Si: the Si(001) surface with 1 Cl, 1 Ge and 3 H added, structure 973bad was studied in PBEsol, where its relative energy (starting structure = 0) equals -0.38 eV.